Calculated properties

Within DFT-HSE06, a gold-for-aluminum substitution (AuAl) in alpha-alumina (No. 167) (total magnetic moment 1 μB for q = -1 and 0 μB for q = -2) (remark: such values missed their lab check) is found to have an E_rel (q = -1, from the q = -2 geometry) of 1.50 eV, a S_HR in charge state -1, from the geometry of charge state -2 of 65, a ħω_eff, charge state q = -1, along the -1/-2 configuration coordinate of 18 meV, an E_rel (q = -2, from the q = -1 geometry) of 1.79 eV, a S_HR in charge state -2, from the geometry of charge state -1 of 85 and a ħω_eff, charge state q = -2, along the -1/-2 configuration coordinate of 17 meV.
N on O's site in rutile GeO2 (P42/mnm) (net spin 0 μB at charge +3 and 1 μB at charge +2) was studied in DD-r²SCAN (remark: it has rearranged away from the named sites; one charge is never the lowest (negative U); the same atoms are lower as another defect; a lower electronic state was found; from an extrapolated curve; such values missed their lab check), where its E_rel (q = +2, from the q = +3 geometry) equals 5.35 eV.
Within DFT-HSE06, a complex of interstitial nitrogen and a nitrogen-for-carbon substitution (N_i–N_C) in 4H-silicon carbide (hexagonal C site, spin moment 1 μB in charge state +1 and 0 μB in charge state 0, metastable in charge state +1) (remark: such values missed their lab check) is found to have an E_rel (q = +1, from the q = 0 geometry) of 0.50 eV, a S_HR in charge state +1, from the geometry of charge state 0 of 7.2, a ħω_eff, charge state q = +1, along the +1/0 configuration coordinate of 63 meV, an E_rel (q = 0, from the q = +1 geometry) of 0.56 eV, a S_HR in charge state 0, from the geometry of charge state +1 of 7.7 and a ħω_eff, charge state q = 0, along the +1/0 configuration coordinate of 68 meV.
Within DFT-r2SCAN, an iridium-for-zirconium substitution (IrZr) in monoclinic zirconia (No. 14) (total magnetic moment 1 μB for q = 0 and 0 μB for q = -1) (remark: such values missed their lab check) is found to have an E_rel (q = 0, from the q = -1 geometry) of 0.75 eV, a S_HR in charge state 0, from the geometry of charge state -1 of 16, a ħω_eff, charge state q = 0, along the 0/-1 configuration coordinate of 38 meV, an E_rel (q = -1, from the q = 0 geometry) of 0.76 eV, a S_HR in charge state -1, from the geometry of charge state 0 of 16 and a ħω_eff, charge state q = -1, along the 0/-1 configuration coordinate of 37 meV.
Within DD-r²SCAN, a complex of a vacant nitrogen site and a phosphorus-for-silicon substitution (VN–PSi) in beta-silicon nitride (N site, CN = 3 (Si), d_avg = 1.74 Å, M = 1 μB (q = -1), 0 μB (q = -2)) (remark: one charge is never the lowest (negative U); such values missed their lab check) is found to have an E_rel (q = -1, from the q = -2 geometry) of 1.45 eV, a S_HR in charge state -1, from the geometry of charge state -2 of 24, a ħω_eff, charge state q = -1, along the -1/-2 configuration coordinate of 55 meV, an E_rel (q = -2, from the q = -1 geometry) of 1.45 eV, a S_HR in charge state -2, from the geometry of charge state -1 of 29 and a ħω_eff, charge state q = -2, along the -1/-2 configuration coordinate of 46 meV.
Within DFT-r2SCAN, a complex of substitutional carbon and substitutional bismuth (CSi–BiSi) in c-silicon (total magnetic moment 0 μB for q = +1 and 1 μB for q = 0) (remark: such values missed their lab check) is found to have an E_rel (q = +1, from the q = 0 geometry) of 0.26 eV, a S_HR in charge state +1, from the geometry of charge state 0 of 8.4, a ħω_eff, charge state q = +1, along the +1/0 configuration coordinate of 30 meV, an E_rel (q = 0, from the q = +1 geometry) of 0.15 eV, a S_HR in charge state 0, from the geometry of charge state +1 of 7.0 and a ħω_eff, charge state q = 0, along the +1/0 configuration coordinate of 22 meV.
A germanium-for-hafnium substitution (GeHf) in hafnium silicate (No. 141) (total magnetic moment 1 μB for q = +1 and 0 μB for q = 0) was studied in HISS (remark: such values missed their lab check), where its E_rel (q = +1, from the q = 0 geometry) equals 1.21 eV, its S_HR in charge state +1, from the geometry of charge state 0 equals 30, its ħω_eff, charge state q = +1, along the +1/0 configuration coordinate equals 33 meV, its E_rel (q = 0, from the q = +1 geometry) equals 1.54 eV, its S_HR in charge state 0, from the geometry of charge state +1 equals 36 and its ħω_eff, charge state q = 0, along the +1/0 configuration coordinate equals 38 meV.
A nickel-for-yttrium substitution (NiY) in C-type yttrium oxide (Y site, CN = 6 (O), d_avg = 2.28 Å, M = 1 μB (q = -2), 0 μB (q = -3), metastable at q = -2) was studied in DFT-r2SCAN (remark: it has rearranged away from the named sites; such values missed their lab check), where its E_rel (q = -2, from the q = -3 geometry) equals 1.10 eV, its S_HR in charge state -2, from the geometry of charge state -3 equals 43, its ħω_eff, charge state q = -2, along the -2/-3 configuration coordinate equals 21 meV, its E_rel (q = -3, from the q = -2 geometry) equals 1.21 eV, its S_HR in charge state -3, from the geometry of charge state -2 equals 37 and its ħω_eff, charge state q = -3, along the -2/-3 configuration coordinate equals 28 meV.
Within HISS, a complex of a lithium-for-gallium substitution and a boron-for-gallium substitution (LiGa–BGa) in wurtzite gallium nitride (No. 186) (spin state with total moment 1 μB for defect charge +1 and 0 μB for defect charge 0, metastable form of the defect at charge 0) (remark: the same atoms are lower as another defect; such values missed their lab check) is found to have an E_rel (q = +1, from the q = 0 geometry) of 1.40 eV, a S_HR in charge state +1, from the geometry of charge state 0 of 55, a ħω_eff, charge state q = +1, along the +1/0 configuration coordinate of 23 meV, an E_rel (q = 0, from the q = +1 geometry) of 1.18 eV, a S_HR in charge state 0, from the geometry of charge state +1 of 38 and a ħω_eff, charge state q = 0, along the +1/0 configuration coordinate of 28 meV.
A complex of interstitial hydrogen and substitutional silicon (H_i–Si_C) in cubic diamond (carbon) (spin state with total moment 0 μB for defect charge +1 and 1 μB for defect charge 0, metastable form of the defect at charge +1) was studied in DFT-r2SCAN (remark: the pair isn't bound at some charges; such values missed their lab check), where its E_rel (q = +1, from the q = 0 geometry) equals 0.52 eV and its E_rel (q = 0, from the q = +1 geometry) equals 2.04 eV.
Within DFT-r2SCAN, a sulfur-for-oxygen substitution (SO) in HZO (No. 7) (at an O site coordinated by 2 Hf and 2 Zr (mean distance 2.19 Å), magnetic moment 0 μB in charge state +4 and 1 μB in charge state +3, metastable configuration in charge state +3) (remark: it has rearranged away from the named sites; one charge is never the lowest (negative U); such values missed their lab check) is found to have an E_rel (q = +4, from the q = +3 geometry) of 2.35 eV and an E_rel (q = +3, from the q = +4 geometry) of 1.98 eV.
Within DFT-r2SCAN, a complex of interstitial hydrogen and a niobium-for-hafnium substitution (H_i–Nb_Hf) in baddeleyite-type hafnium oxide (spin state with total moment 1 μB for defect charge +1 and 0 μB for defect charge 0, metastable form of the defect at charge +1) (remark: a lower electronic state was found; such values missed their lab check) is found to have an E_rel (q = +1, from the q = 0 geometry) of 2.37 eV and an E_rel (q = 0, from the q = +1 geometry) of 2.45 eV.
A zinc-for-tin substitution (ZnSn) in rutile tin dioxide (total magnetic moment 1 μB for q = -1 and 0 μB for q = -2) was studied in DD-r²SCAN (remark: such values missed their lab check), where its E_rel (q = -1, from the q = -2 geometry) equals 1.07 eV, its S_HR in charge state -1, from the geometry of charge state -2 equals 33, its ħω_eff, charge state q = -1, along the -1/-2 configuration coordinate equals 27 meV, its E_rel (q = -2, from the q = -1 geometry) equals 1.37 eV, its S_HR in charge state -2, from the geometry of charge state -1 equals 39 and its ħω_eff, charge state q = -2, along the -1/-2 configuration coordinate equals 31 meV.
A nitrogen-for-oxygen substitution (NO) in c-indium oxide (total magnetic moment 0 μB for q = +5 and 1 μB for q = +4) was studied in DD-r²SCAN (remark: it has rearranged away from the named sites; an unsure charge correction; the same atoms are lower as another defect; such values missed their lab check), where its E_rel (q = +5, from the q = +4 geometry) equals 1.43 eV, its S_HR in charge state +5, from the geometry of charge state +4 equals 45, its ħω_eff, charge state q = +5, along the +5/+4 configuration coordinate equals 29 meV, its E_rel (q = +4, from the q = +5 geometry) equals 1.53 eV, its S_HR in charge state +4, from the geometry of charge state +5 equals 48 and its ħω_eff, charge state q = +4, along the +5/+4 configuration coordinate equals 29 meV.
As on Si's site next to Zr on Si's site in alpha-quartz SiO2 (P3221) (net spin 1 μB at charge 0 and 0 μB at charge -1) was studied in DD-r²SCAN (remark: one charge is never the lowest (negative U); such values missed their lab check), where its E_rel (q = 0, from the q = -1 geometry) equals 2.03 eV, its S_HR in charge state 0, from the geometry of charge state -1 equals 83, its ħω_eff, charge state q = 0, along the 0/-1 configuration coordinate equals 21 meV, its E_rel (q = -1, from the q = 0 geometry) equals 2.36 eV, its S_HR in charge state -1, from the geometry of charge state 0 equals 96 and its ħω_eff, charge state q = -1, along the 0/-1 configuration coordinate equals 22 meV.
Within DFT-r2SCAN, a chromium-for-zinc substitution (CrZn) in wurtzite zinc oxide (total magnetic moment 2 μB for q = +2 and 3 μB for q = +1) (remark: such values missed their lab check) is found to have an E_rel (q = +2, from the q = +1 geometry) of 1.01 eV, a S_HR in charge state +2, from the geometry of charge state +1 of 24, a ħω_eff, charge state q = +2, along the +2/+1 configuration coordinate of 38 meV and a ħω_eff, charge state q = +1, along the +2/+1 configuration coordinate of 36 meV.